r²SCAN+rVV10 run on otherwise clean GaN(10-10), reaction CH3* + H* → CH4(g) (recombinative desorption) at two bonded surface atoms (Ga-CH3 and N-H), 1.32 nm² cell finished: transition-state interatomic distance of the C–H bond made in the reaction = 1.37 Å, R(Ga-C) in the transition-state geometry, bond broken = 2.20 Å, R(N-H) in the transition-state geometry, bond broken = 1.46 Å, lower bound on the imaginary frequency of the transition state = 1503 cm^-1
PBEsol run on AlRh in No. 221, random substitution of aluminum by copper, Al-site fraction 24%, overall site fraction 11.8/100 finished: minimum Cu–Cu nearest-neighbor distance = 2.89 Å, shortest Cu–Al distance = 2.90 Å, shortest Cu–Rh distance = 2.52 Å, minimum Al–Al nearest-neighbor distance = 2.91 Å, shortest Al–Rh distance = 2.49 Å, minimum Rh–Rh nearest-neighbor distance = 2.91 Å
HSE06-D3//r²SCAN+rVV10 run on benzaldehyde adsorbed on 4H-SiC(0001), with one OH on each top Si atom, molecularly adsorbed at 1.02 per nm² (remark: not checked against measurements; an idealized termination) finished: adsorption energy E_ads (negative = exothermic) = -0.60 eV
DD-RSH-CAM run on beta-Si3N4, Pb at the Si position (remark: spin-orbit coupling matters here, and is left out; the carriers may be the host's own; a charge may not be stable) finished: (2-/4-) level relative to the valence band maximum = 6.54 eV, (2-/4-) level's depth below the conduction band minimum = 0.34 eV
HSE06 run on interstitial O in amorphous In-Ga-Zn-O with an In:Ga:Zn atomic ratio of 1:1:2, at a site where it rests at charge 0 as a peroxide ion, with O bonded to Ga at 2.14 Å, Zn at 2.16 Å, In at 2.22 Å, and O bonded to Ga at 1.91 Å, Zn at 2.10 Å, Zn at 2.11 Å, Fermi level at the conduction band minimum, against ½O2 (remark: a learned potential made the glass; not checked against measurements, and a related check on crystals missed; one site in one model) finished: formation energy at charge 0 = 1.21 eV, formation energy at charge -2 = -0.53 eV
r2SCAN run on the Al vacancy on Al-terminated I4/mmm Al4Ca(112), ideal cut, lowest-energy termination (remark: this method missed its lab check on pure metals' adatoms; uses lower magnetic states in which it wasn't relaxed) finished: migration energy barrier in the [-110] direction = 1.01 eV, activation energy for diffusion along [-110] (formation + migration), stoichiometric crystal at 300 °C = 1.88 eV
ωB97M-V/SMD//B3LYP-D4 run on second transition state in the aqueous cleavage of the Ge-H bond of GeH(GeH3)2-H (a cluster model of germanium) by NH3, 3 further explicit waters, etchant at 1 mol/L, direct path with no adduct; at this point: 2 H transfers finished: central Ge atomic charge (IAO) = 0.46 e, leaving-hydrogen IAO charge = -0.47 e
HSE06 run on hydrogen interstitial near the heterointerface of an amorphous HfO2 film on amorphous InGa3Zn2O8, depth of 0.9 Å in amorphous InGa3Zn2O8 from interface 1, 1 O neighbor(s) in charge state +1, 1 O neighbor(s) in charge state -1 (remark: one site in one model; one charge is only metastable; includes a wider rearrangement of the stack; the H stays a proton, with its electrons on the stack's own atoms; this method missed its lab check; includes rebonding) finished: charge transition level above the a-InGa3Zn2O8 VBM for 0 → +1, at the fixed geometry of the initial charge state = 2.03 eV, reorganisation energy released in charge state +1 after vertical charge transition from 0 = 3.10 eV, mass-weighted structural difference between the equilibrium geometries in charge states +1 and 0 = 16.1 amu^½ Å
LAK on r²SCAN geometries run on amorphous oxide of In and Zn in the atomic ratio 1:2, O atom (bonded to 1 In and 3 Zn at 1.95 to 2.13 Å), pristine, quenched model 1 (remark: such values missed their lab check; a learned potential made the glass) finished: ¹⁷O QCC (C_Q) = 1.95 MHz
r²SCAN ΔSCF on r²SCAN+rVV10 geometries run on bare (110) surface of rutile TiO2, N atom (in C6H18HfN3; bonded to 2 C and Hf; N-C 1.45 Å, N-Hf 2.04 Å) of the adsorbed product of the step Hf(NMe2)4 → Hf(NMe2)3* + NMe2*, surface concentration Γ = 0.87 nm⁻² (remark: not checked against measurements; the product may have lower forms) finished: N 1s XPS chemical shift vs. N bonded to 2 C and one Hf in gaseous tetrakis(dimethylamido)hafnium = 0.43 eV, initial-state contribution to ΔCEBE(N 1s) w.r.t. N bonded to 2 C and Hf in an isolated Hf(NMe2)4 molecule = 1.62 eV, N 1s binding-energy shift due to final-state effects, relative to nitrogen bonded to 2 C and Hf in gaseous tetrakis(dimethylamido)hafnium = -1.19 eV
ωB97X-D3(BJ) run on gaseous NbF5(C2H4)⁺, doublet, in loosely held pieces, cation of: (ethylene)pentafluoroniobium (remark: DFT may falsely share the charge between the ion's pieces) finished: minimum interatomic separation between Nb and F = 1.815 Å, minimum interatomic separation between Nb and C = 3.922 Å
ωB97X-D3(BJ) run on gaseous MoMe5⁺, triplet, rearranged, cation of: pentamethylmolybdenum finished: zero-point energy = 4.920 eV